compound	space group	functional	remark	mixing enthalpy with respect to P21/m InSbS2Se and P21/m InSbTe2Se [meV atom⁻¹]
InSbTeSSe	Pm	SCAN+rVV10	doubtful: the cell and its end members may not have kept one structure	59.85